When Mg on Si's site next to S on O's site in α-quartz SiO2 (P3221) (charge +2) is calculated with r²SCAN, the Bader charge of Si (one atom 4.6 Å from the defect's centre) is 3.22 e.

We ran r2SCAN on r2SCAN+rVV10 geometries on a surface Si atom (bonded to 3 Si, and to Hf of the adsorbate; 0.2 Å below the adsorbate-free surface's top heavy atom; one of 2 alike) beside intact adsorbed HfI4 on clean Si(100)-p(2×2) with buckled dimers (adsorbate coverage of 0.85 per nm²) and found that its Bader charge of Si (ground state) is -0.19 e, its Bader charge of Si (with the core hole, counting its charge) is -1.31 e and its range of the initial-state Si 2p3/2 shifts over the like atoms (highest less lowest) is 0.05 eV.

When V(N)–Hf(Si) in β-Si3N4 (charge state +1, at the N site with 3 Si neighbors at 1.73 Å) is calculated with r²SCAN (remark: the vacancy's electrons may be shared out unevenly), the Bader charge of Si (one atom 2.2 Å from the defect's centre) is 2.30 e, the Bader charge of Si (one atom 2.3 Å from the defect's centre) is 2.35 e, the Bader charge of N (one atom 2.3 Å from the defect's centre) is -2.09 e, the Bader charge of N (mean over 2 atoms 2.4 Å from the defect's centre) is -2.08 e, the Bader charge of N (one atom 2.5 Å from the defect's centre) is -2.27 e and the Bader charge of N (mean over 2 atoms 2.9 Å from the defect's centre) is -2.30 e.

We ran r²SCAN on F(i)–Cl(C) in 4H-SiC (4H polytype, 0 charge state, C site with 4 Si neighbors at 1.88–1.90 Å) and found that its Bader charge of Si (one atom 1.8 Å from the defect's centre) is 2.76 e, its Bader charge of Si (one atom 2.2 Å from the defect's centre) is 2.67 e, its Bader charge of Si (one atom 2.6 Å from the defect's centre) is 1.98 e, its Bader charge of C (mean over 2 atoms 2.7 Å from the defect's centre) is -2.71 e, its Bader charge of C (mean over 2 atoms 2.8 Å from the defect's centre) is -2.71 e and its Bader charge of Si (mean over 2 atoms 2.9 Å from the defect's centre) is 2.75 e.